{"compound": "splitting of a free BH₂I molecule into neutral BH₂ and I fragments", "method": "r2SCAN-D4//ωB97X-D3(BJ)", "remark": "not checked against measurements", "dissociation energy at 0 K [eV]": 3.63}
{"compound": "Mo(110) with one threefold-site O atom per two top-layer Mo atoms (2×1 periodicity)", "system": "surface Mo atom (bonded to O and 10 Mo, and to F of the adsorbate; 1.2 Å below the adsorbate-free surface's top heavy atom; one of 2 alike) beside reacted HF (split into F (on Mo) and H (on Mo)), 0.89 nm⁻² coverage", "method": "PBEsol ΔSCF on r2SCAN+rVV10 geometries", "remark": "its lab check passed, but had no case like this; other products may be lower", "binding energy of the Mo 3d5/2 photoemission line (zero at the Fermi level, calibrated using one measured line) [eV]": 228.11, "Mo 3d5/2 binding energy shift relative to the substrate peak [eV]": 0.22}
{"compound": "gas-phase formation of Ga(SiHCl₂)(CH₃)₂ and CH₄ from Ga(CH₃)₃ and SiH₂Cl₂ by silylation", "method": "PW6B95-D3(BJ)//ωB97X-D3(BJ)", "remark": "not checked against measurements", "enthalpy barrier at 298 K with respect to the free reactants on the singlet potential energy surface [kJ/mol]": 129.9}
{"compound": "unsupported (010) nanosheet comprising 6 cationic layers of orthorhombic Pca21-HfO₂", "system": "polarization along c, H₂O adsorbed on both sides, 1 per side per 26 Å² surface cell", "method": "r2SCAN+rVV10", "remark": "this method missed its lab check", "surface energy γ (mean of both faces, relative to the crystal and free H2O at 0 K) [J m⁻²]": 1.03, "mean H₂O uptake energy per molecule, relative to the adsorbate-free film (negative if downhill) [eV]": -2.136}
{"compound": "gas-phase reaction Ba(dmae)2 → Ba(dmae) + dmae", "system": "dmae: 2-dimethylaminoethoxo", "method": "a collision-limit estimate on PBE0-D3(BJ)", "remark": "not checked against measurements", "log10(k∞,max/s⁻¹) at 200 °C": -23.3, "log10(k∞,max/s⁻¹) at 300 °C": -15.5, "log10(k∞,max/s⁻¹) at 400 °C": -10.0}
{"compound": "the reaction Al(CH3CH(CH2)CH3)3Cl* → Al(CH3CH(CH2)CH3)2Cl* + CH3CH(CH2)CH3* on Al/Co-terminated CoAl(110)", "method": "rev-vdW-DF2", "remark": "this method missed its lab check; an earlier saddle may be higher", "energy barrier for the surface reaction from the adsorbed initial state [eV]": 0.47}
{"compound": "NH₂/OH/NH-terminated amorphous Si₂N₂O (1.7, 3.4 and 3.4 groups/nm², respectively)", "system": "(cyclopentadienyl)tris(dimethylamido)hafnium adsorbed, 1.18 nm² of surface per supercell", "method": "r2SCAN+rVV10", "remark": "one patch of a glass that a learned potential made; the slab has a lower form", "shortest N–H distance between the molecule and the surface (N in the molecule, H in the surface) [Å]": 1.70, "max. Δd/d0 of the molecule's Hf-N bonds on adsorption [%]": 3, "net molecular charge in the adsorbed state (Bader partitioning) [e]": 0.09}
{"compound": "bare W(110)", "system": "reaction C4H7O* + H2 → butanal + H* at a full inhibitor layer of butanal (bound by butanal → C4H7O* + ½ H2; 4.0 per nm²), 1.48 nm² cell, gas at 10 Pa", "method": "transition-state theory on r2SCAN+rVV10", "remark": "this method missed its lab check on layers' densities and losses", "activation energy from the local Arrhenius slope for gaseous product desorption at 250 °C [eV]": 2.39, "log10 of the pre-exponential factor for product desorption in s⁻¹ at 250 °C": 18.9, "log10 k_des (k_des in s⁻¹) for the gaseous product at 250 °C": -4.1}
{"compound": "a free-standing (100) film of 8 cation layers cut from antipolar orthorhombic (Pbca) ZrO2", "system": "indexed on a 10.1 × 5.3 × 5.1 Å cell, bare", "method": "LDA on r2SCAN+rVV10 geometries", "remark": "not checked against measurements", "surface energy γ (mean of both faces) [J m⁻²]": 1.95, "excess energy over the monoclinic bulk crystal (space group P21/c) [meV per cation]": 433.8, "total energy of the corresponding bulk phase relative to the bulk m-phase (P21/c) [meV per cation]": 26.4, "magnitude of the vacuum-level step across the film [eV]": 0.00}
{"compound": "cleavage of adsorbed SiHI₃ into adsorbed SiI₃ and one H adatom on the Si-terminated (021) face of TiSi₂ in the C49 structure (lattice constants ordered a < c < b)", "method": "rev-vdW-DF2", "remark": "this method missed its lab check", "energy barrier for the surface reaction from the adsorbed initial state [eV]": 0.09, "transition-state energy relative to the gas-phase reactant [eV]": -0.56}
{"compound": "the reactant complex of the gas-phase reaction Al(CH3)3 + cyclo[OSiH2OSiH2] → Al(OSiH2OSiH2CH3)(CH3)2", "system": "singlet; second reactant: a molecular model of a siloxane ring of two Si; surface modeled: silica", "method": "ωB97X-D3(BJ)", "entropy with respect to the infinitely separated reactants (298 K, 1 bar) [J/(mol K)]": -146.3, "overall charge on the first reactant's atoms by Hirshfeld (stockholder) partitioning [e]": -0.24}
{"compound": "bare W(110) versus amorphous Si₃N₄ with 4.3 NH₂ and 4.3 NH per nm²", "system": "initial uptake of bis(cyclopentadienyl)dimethylhafnium after the inhibitor trimethoxy(propyl)silane (100 Pa; a full layer wherever it stays), at 10 Pa precursor", "method": "transition-state theory on r2SCAN+rVV10 (no better than guessing on published processes)", "remark": "this method missed its lab check on sticking probabilities; first steps on ideal surfaces, not a film's selectivity; one patch of a glass that a learned potential made; the limits are for a further step that takes 1 s or no time; the slab has a lower form; this approach missed its lab check on selectivity", "minimum log10 ratio of the uptake rate on W(110) to that on Si₃N₄ at 150 °C": -10.0, "maximum log10 ratio of uptake rates, W(110) over Si₃N₄, at 150 °C (upper bound)": -5.4}